Calculated properties

formula; symmetry; case; functional; remark; result
hexagonal lanthanum oxide; -; N-Ge pair (N_O–Ge_La), charge +1, spin 1/2, on the O site with 4 La at a mean 2.39 Å, about C1 symmetry, nucleus: Ge with 3 O at 1.78 to 1.82 Å and 1 N at 1.83 Å, part of the defect, 1.83 Å from the atom with the most spin; HSE06 hybrid DFT; this charge is never the stable one; "germanium-73 quadrupole coupling constant (QCC) -41.9 MHz; electric field gradient asymmetry parameter 0.68; spin density integrated over the atom's Voronoi cell 0.002 electrons; s contribution to the site's PAW-sphere spin magnetisation -0.007 electrons; integrated p spin density inside the atomic PAW sphere -0.009 electrons; d-orbital spin population in the atom's PAW sphere 0.009 electrons"
bare diamond(100), with symmetric dimers (2×1); -; "B atom (in BCl2; bonded to 2 Cl, and to C of the surface) of reacted BCl3 (split into BCl2 (on C) and Cl (on C)), coverage 0.99 per nm²"; HSE06 ΔSCF on r2SCAN+rVV10 geometries; "not checked against measurements; other products may be lower; less sure, as electrons probably drifted into a level that the hole pulls down"; B 1s CLS relative to B coordinated to 3 Cl in an isolated BCl3 molecule -2.45 eV
GaAl7N8; No. 8; interstitial Mn atom (Mn_i), ordered alloy, chemical potentials referenced to the elemental phases; r2SCAN with HSE06 band edges; "a lower state may be missing; not checked against measurements"; "defect formation energy at mid-gap 5.84 eV; preferred defect charge q with the electron chemical potential at mid-gap 1 e"
rutile tin dioxide; No. 136; Sb-In pair (Sb_Sn–In_Sn), ground-state configuration in each charge state; HSE06 hybrid DFT; not checked against measurements; "formation energy relative to the unstrained crystal at -1.5% hydrostatic volume strain, defect charge 0 24 meV; formation energy relative to the unstrained crystal at +1.5% hydrostatic volume strain, defect charge 0 -25 meV; strain-induced shift in formation energy under -2% in-plane biaxial strain on (001), charge state q = 0 26 meV; strain-induced shift in formation energy under +2% in-plane biaxial strain on (001), charge state q = 0 -32 meV; formation energy relative to the unstrained crystal at -1% strain under [100] uniaxial stress, defect charge 0 2 meV; formation energy relative to the unstrained crystal at +1% strain under [100] uniaxial stress, defect charge 0 -3 meV"
the reaction Cu(cod)* → Cu(cyclo[CCH2CH2CHCHCH2CH2CH])* + H* on Al/Cu-terminated θ-CuAl2(101); -; cod: 1,5-cyclooctadiene; RPBE//rev-vdW-DF2; -; reaction barrier measured from the adsorbed reactant 1.31 eV
interstitial F impurity in the subsurface of Mo(321) (stepped); -; 6 F adatoms per cell (10.8 nm⁻²), the most weakly bound one moved to its preferred site between 2.15 and 4.3 Å deep while the rest remain adsorbed; rev-vdW-DF2; -; "maximal host-lattice displacement u_max produced jointly by all F atoms in the cell 0.46 Å; host-lattice strain energy per cell due to all F atoms 2.81 eV"
Mo–N bond cleavage in MoO2(OH)-NHMoO2OH (a cluster model of the oxidized molybdenum nitride surface) by F⁻ in aqueous solution; -; 1 M etchant, 3 more waters treated explicitly, bond from the metal to the incoming group forms first; ωB97M-V/SMD//B3LYP-D4; "this method missed its lab check; the change with temperature is unreliable; the metal has fewer neighbors than in many solids, so may react far more easily than its film; the metal may hold too few waters; ωB97M-V's barriers on metals are below measured ones; forms with a further bridge, which can be much lower, were left out"; "Gibbs free energy of activation ΔG‡ at 80 °C for the greatest climb from the reactants or any previously reached minimum 27.8 kJ mol⁻¹; log10 k (Eyring, per bond, k in s⁻¹, 80 °C, 1 M etchant) 8.8"
β-Si3N4(0001) with 6.0 OH and 6.0 NH per nm²; -; band of the Si-O stretch of OH bonded to Si (3 modes per cell) at the reacting site after the step O-H* + Hf(NMe2)4 → O-Hf(NMe2)3* + HNMe2, 1.5 nm² cell; r2SCAN+rVV10; "such values missed their lab check in r2SCAN+rVV10; the product may have lower forms"; "harmonic wavenumber of the lowest mode in the band 905 cm-1; ω_harm (highest mode of the band) 918 cm-1; band position in the harmonic approximation with the electric vector perpendicular to the surface 917 cm-1; harmonic vibrational wavenumber for polarisation in the surface plane 910 cm-1"
CH3NC(CH3)NCH2 adsorbed on the Co/Si-terminated CoSi2(110) surface; -; -; RPBE//rev-vdW-DF2; the same calculation in rev-vdW-DF2 missed its lab check on binding energies; "G_ads (harmonic), 10 Pa, 200 °C -0.48 eV; G_ads (harmonic), 10 Pa, 300 °C -0.17 eV; G_ads (harmonic), 10 Pa, 400 °C 0.14 eV"
hydroxylated monoclinic ZrO2(-111) surface (4.5 bridging OH/nm²); -; "Zr atom (in C3H9NOZr; bonded to N and O, and to 3 O of the surface) of the adsorbed product of the step (O)2Zr(NEtMe)2* + H2O → (O)2Zr(NEtMe)(OH)* + HNEtMe (earlier: Zr(NEtMe)4 binds at O-H and loses NEtMe as HNEtMe, then the grafted group loses NEtMe as HNEtMe to another O-H), adsorbate coverage of 0.75 per nm²"; r2SCAN+rVV10; the product may have lower forms; "interatomic distance between bonded Zr and N atoms 2.05 Å; interatomic distance between bonded Zr and O atoms 2.26 Å; minimum adsorbate–substrate bond length d(Zr–O) 1.90 Å; max. Zr-O bond length (adsorbate-substrate) 2.30 Å; vertical offset Δz from the highest non-H atom of the pre-adsorption surface 1.0 Å"
gallium zinc oxide (amorphous, 1 Ga per 1 Zn); -; O atom (of those within 4 Å) whose 1s level changes most at an O vacancy (charge 0); HSE06 ΔSCF on r2SCAN geometries; "not checked against measurements; a learned potential made the glass; some sites include a lasting rearrangement of the glass"; "ΔE_B(O 1s) relative to the O average in the defect-free film (mean of the 4 sites coordinated to 3 Ga) 0.23 eV; O 1s core-level shift (CLS) from the mean O 1s binding energy of the defect-free film, averaged over the 6 sites with 1 Ga and 2 Zn nearest neighbours -0.62 eV; O 1s core-level shift (CLS) from the mean O 1s binding energy of the defect-free film, averaged over the 5 sites with 1 Ga and 3 Zn nearest neighbours -0.14 eV"
non-crystalline In–Ga–Zn oxide with [In]:[Ga]:[Zn] = 2:1:2; -; O atom (bonded to 2 In and 2 Zn at 2.03 to 2.18 Å), sample 5, generated by quenching, no defect introduced; HSE06 on r2SCAN geometries; "such values missed their lab check; a learned potential made the glass"; ¹⁷O NMR quadrupolar coupling parameter C_Q -3.25 MHz
zircon-type hafnium silicate; -; Ti-B pair (Ti_Hf–B_Si), charge -1, atom: Ti with 8 O at 2.00 to 2.65 Å, part of the defect; r2SCAN ΔSCF; such values missed their lab check, which had only other elements; "Ti 2p BE shift referenced to the titanium-on-hafnium defect with charge 0 -0.56 eV; Ti 2p BE shift due to initial-state effects, relative to the Ti-on-Hf defect at q = 0 -0.66 eV; Ti 2p XPS shift due to final-state effects (referenced to titanium substituting for hafnium in the 0 charge state) 0.10 eV"
free-standing (110)-cut membrane of rutile-structured TiO2 (P42/mnm) comprising 6 cationic layers; -; unpassivated slab, 2×1 in-plane supercell, 1 La in place of Ti and 1 H interstitial per 38 Å², dopants in the second cation plane; LDA on r2SCAN+rVV10 geometries; not checked against measurements; "solution energy (taking up hexagonal La2O3 and H2O and giving off rutile TiO2) 0.600 eV per La; ΔE_vac(doped) − ΔE_vac(undoped) with ΔE_vac taken as dopant-side face minus far face 0.50 eV"
anatase titanium dioxide; -; Ti-site vanadium, charge -1, S = 1, approximately C2v symmetry; PBEsol on HSE06 geometries; -; "N↑ − N↓ summed over all O atoms 0.04 electrons; N↑ − N↓ summed over all Ti atoms 0.52 electrons; N↑ − N↓ summed over all V atoms 1.44 electrons"
(111) face of germanium capped with hydrogen atoms; -; "reaction GeH3SiH3(g) + H* → GeH3* + SiH4(g) (exchange with a surface group; the molecule's Ge atom gives one of its own H atoms to the leaving group, and takes the surface's) at a surface Ge atom, 1.25 nm² surface cell"; RPBE//r2SCAN+rVV10; not checked against measurements; "adsorption energy prior to reaction, negative for binding 0.18 eV; overall reaction energy, from separated reactants to separated products -0.20 eV; E(adsorbed products) − E(separated reactants), before desorption -0.10 eV; E_des of the gaseous product -0.10 eV"
diamond cubic Si; Fd-3m; Au on Si's site next to Ga on Si's site, charge 0, spin 1, about C3v symmetry, nucleus: Ga with 3 Si at 2.39 Å and 1 Au at 2.66 Å, part of the defect, 2.66 Å from the atom with the most spin; PBEsol on HSE06 geometries; the ground state is unsure; spin density integrated over the atom's Voronoi cell 0.032 electrons
OH-terminated α-cristobalite SiO2(101) bearing 4.9 single Si–OH groups per square nanometer; -; adsorbed product of the step O-H* + P(NMe2)3 → O-P(NMe2)2* + HNMe2, adsorbate coverage of 0.61 per nm²; r2SCAN on r2SCAN+rVV10 geometries; the product may have lower forms; adsorbate-induced vacuum level shift relative to the adsorbate-free surface -0.61 eV
the gas-phase dissociation TaO(OH)(OtBu)2⁺ → Ta(OH)(OtBu)2⁺ + O; -; -; ωB97M-V//ωB97X-D3(BJ); not checked against measurements; reaction energy for dissociation at 0 K 4.31 eV
monoclinic HfO2; P21/c; Ba on Hf's site next to Nb on Hf's site, charge -2, spin 1/2, about C1 symmetry, nucleus: O with 1 Nb at 2.06 Å and 2 Hf at 2.07 to 2.13 Å, 2.06 Å from the atom with the most spin; DD-PBE0 on HSE06 geometries; -; "isotropic hyperfine parameter a for ¹⁷O 3.05 MHz; anisotropic part b of the ¹⁷O hyperfine interaction (A∥ = a_iso + 2b) -3.81 MHz; quadrupolar coupling constant χ of oxygen-17 1.98 MHz; spin density integrated over the atom's Voronoi cell 0.034 electrons"
cyclo[CH(SiCl3)CHCHCHCH]* splitting into cyclo[CH(SiCl2)CHCHCHCH]* and Cl* on Si-terminated HfSi(210) (lattice axes b < c < a); -; -; RPBE//rev-vdW-DF2; -; transition-state energy referenced to the vapor-phase reactant 1.03 eV
gaseous MnCp2; -; name: bis(cyclopentadienyl)manganese; CCSD(T)//ωB97X-D3(BJ); "not checked against measurements; a ground state's spin is unsure"; "vertical first electron affinity 0.58 eV; EA (adiabatic) 0.92 eV"
cubic strontium titanate; No. 221; O-site Se (Se_O); r2SCAN meta-GGA; -; "QTAIM charge of the Se atom with the defect in the +4 charge state 0.79 e; QTAIM charge of the Se atom with the defect in the +2 charge state -0.17 e; QTAIM charge of the Se atom with the defect in the 0 charge state -1.08 e"
molybdenum mononitride (MoN); No. 62; diffusion of interstitial F, highest-energy transition state of 3D migration, F with 3 N and 4 Mo neighbors, host N off-site; r2SCAN meta-GGA; -; "shortest fluorine-nitrogen distance 1.91 Å; shortest fluorine-molybdenum distance 1.98 Å; F offset from the closest perfect-lattice N position (a vacancy) 1.05 Å; F hop length 3.27 Å"
gaseous OsO2F; -; name: fluorodioxoosmium; G0W0@ωB97X-D3(BJ)//ωB97X-D3(BJ); not checked against measurements; "binding energy of the occupied level numbered 13 from the HOMO, degenerate sets counted once 16.8 eV; binding energy of the occupied level numbered 14 from the HOMO, degenerate sets counted once 17.2 eV; binding energy of the occupied level numbered 15 from the HOMO, degenerate sets counted once 17.9 eV; binding energy of the occupied level numbered 16 from the HOMO, degenerate sets counted once 30.1 eV; binding energy of the occupied level numbered 17 from the HOMO, degenerate sets counted once 31.0 eV; binding energy of the occupied level numbered 18 from the HOMO, degenerate sets counted once 37.1 eV"
4H-SiC(0001):OH, with a 1:1 ratio of OH to top-layer Si atoms; -; ordered monolayer of the aminosilane C16H37NSi (O-H* + R-SiMe2(NMe2) → O-SiMe2R* + HNMe2, R = dodecyl), packing density 3.05 molecules/nm², 1 per supercell; optB88-vdW on rev-vdW-DF2 geometries; "this kind of calculation missed its lab check; on the hexagonally stacked one of this polytype's two terraces; such changes were mostly too negative; the uncoated slab has two close forms, which differ in work function; the reference surface relaxed to a lower form"; ΔWF upon coating (vacuum-level offset, band bending not included) -0.41 eV
quartz-type germanium dioxide; -; N-N pair (N_O–N_O), charge +1, spin 1/2, about C1 symmetry, nucleus: O with 2 Ge at 1.73 to 1.75 Å, 2.72 Å from the atom with the most spin; r2SCAN on HSE06 geometries; in a test radical the isotropic part was over 25% off the all-electron value; "isotropic hyperfine parameter a for ¹⁷O -22.6 MHz; anisotropic part b of the ¹⁷O hyperfine interaction (A∥ = a_iso + 2b) -2.18 MHz"
wurtzite gallium nitride; No. 186; S-Ca pair (S_N–Ca_Ga), charge 0, C3v symmetry, atom: the defect's S, with 3 Ga and 1 Ca as neighbours; r2SCAN meta-GGA; -; "Einstein frequency along the stiffest axis (all other atoms fixed) 382 cm-1; Einstein-oscillator wavenumber ν̃_E for one atom vibrating along its second-stiffest axis in an otherwise rigid lattice 379 cm-1; Einstein wavenumber along the softest principal axis (all other atoms fixed) 355 cm-1"
initially bare amorphous InGaZnO4, then modified (O replaced by 2 F: 7.7 per nm²); -; recoil ejection of InF from the surface, kick along the outward normal to the group InF as a whole with ligands that it shared with its neighbours, which has 2 In-O, 3 In-F and 1 F-Zn bonds to the surface and whose In lies 1.78 Å below the highest atom, 1.16 nm² cell at 0 K, one trajectory after a recoil of 9.486 eV, the departing fragment being the kicked atoms with any ligands that hung on them, less any that have broken away; r2SCAN molecular dynamics; "may be off, as the trajectory didn't conserve energy well; a learned potential made the glass"; "inward force on the departing fragment at 15.22 fs 4.19 eV/Å; inward force on the departing fragment at 31.8 fs 2.85 eV/Å; inward force on the departing fragment at 48.55 fs 2.44 eV/Å; inward force on the departing fragment at 66.69 fs 2.77 eV/Å; inward force on the departing fragment at 90.94 fs 2.41 eV/Å; inward force on the departing fragment at 121.6 fs 0.43 eV/Å"
gaseous GaMe2(tBu); -; name: (tert-butyl)dimethylgallium; binary-encounter-Bethe (BEB) theory on G0W0 levels//ωB97X-D3(BJ); not checked against measurements; "total electron-impact ionization cross section at 70 eV 21.9 Å²; total electron-impact ionization cross section at 100 eV 21.2 Å²; total electron-impact ionization cross section at 200 eV 16.8 Å²; total electron-impact ionization cross section at 500 eV 10.0 Å²; total electron-impact ionization cross section at 1000 eV 6.16 Å²"
RhCp(cyclo[CH2CH2CHCHCH2CHCHCH]) adsorbed on Rh(100); -; -; RPBE//rev-vdW-DF2; "the same calculation in rev-vdW-DF2 missed its lab check; an adsorbate's ring lies on the surface, and has nearly left its metal"; formation energy, ΔE_form, using solid Rh, CH4 gas and H2 gas as references 15.70 eV
interstitial O near the interface of amorphous SiO2 on monolayer MoS2; -; 0.1 Å into the monolayer MoS2 from interface 1, bonded to 1 S at charge 0, bonded to 1 S at charge -2; HSE06+D3(BJ); "one site in one model; one charge is only metastable; a charge may be bound only by the small cell; this method missed its lab check"; "E_t − E_V (0/-1, ML MoS2) 2.21 eV; adiabatic (0/-1) trap level below the monolayer MoS2 conduction band -0.09 eV; thermodynamic transition level ε(0/-1) relative to the valence band maximum of amorphous SiO2 4.91 eV; CTL (0/-1) depth below the a-SiO2 CBM 2.56 eV"